r2SCAN with a full core hole gives an O atom (neighbours Ga at 1.83 Å (which has 4 O), Ga at 1.84 Å (4 O), Zn at 1.99 Å (4 O)) in amorphous InGaZnO4 with a low mass density of 4.75 g cm⁻³ (quenched structure 1, no defects, broadening of 1 eV, energy axis shifted so the ZnO peak matches experiment) (remark: not checked against measurements; a learned potential made the glass) an absolute height of the 1st of 2 peaks in the oxygen K-edge absorption spectrum of 1.25 Mb and an oxygen K-edge photoabsorption cross section at peak 2 of 2 of 0.39 Mb.